First-principles data

VMg3O4 (P2/c, monoclinic) by Boltzmann equation in r2SCAN+U (remark: without scattering by spins) → lattice thermal conductivity anisotropy κ_max/κ_min at 300 K (r2SCAN+U, BTE) 1.34, lattice thermal conductivity along the least conductive direction at 300 K (BTE, r2SCAN+U) 19.63 W m-1 K-1, average lattice thermal conductivity at 300 K from the Boltzmann transport equation with r2SCAN+U 23.20 W m-1 K-1, average lattice thermal conductivity at 300 K for a grain size of 20 nm (r2SCAN+U) 8.6 W m-1 K-1
Sc5O6 (C2/m, monoclinic) by r2SCAN with the coupling to phonons → electronic specific heat coefficient γ calculated with r2SCAN 14.78 mJ/(mol K²)
Ga4MnCdS8 (P-4, tetragonal) by Boltzmann equation in r2SCAN+rVV10 (remark: without scattering by spins) → r2SCAN Boltzmann-transport lattice thermal conductivity anisotropy (highest/lowest direction) at 300 K 1.09, lowest principal lattice thermal conductivity at 300 K from the phonon Boltzmann equation with r2SCAN force constants 6.86 W m-1 K-1, average lattice thermal conductivity at 300 K (r2SCAN+rVV10) 7.06 W m-1 K-1
CoZnF6 (R-3, rhombohedral) by Boltzmann equation in r2SCAN+U → κ_C/(κ_P + κ_C) at T = 300 K (r2SCAN+U phonon BTE) 5.43 %, mean relative phonon linewidth at 300 K (BTE, r2SCAN+U) 3.04 %
Ir2NiTi (P4/mmm, tetragonal), pair: Ir Ni by a learned potential, in random cells that it relaxed and DFT didn't → MLIP ordering energy (MLIP-relaxed cells, no DFT relaxation) 13 meV per atom
HfCu4Te4 (P-43m, cubic) by DFT (r2SCAN) → modulus of rigidity 26 GPa, Young's modulus 69 GPa
YPt4 (Imma) by DFT (r2SCAN) (remark: with spin-orbit coupling) → E_compound − E_competing phases 43 meV per atom
SnAg2Mg (Fm-3m, cubic) by DFT (r2SCAN) → V/N 19 Å³ per atom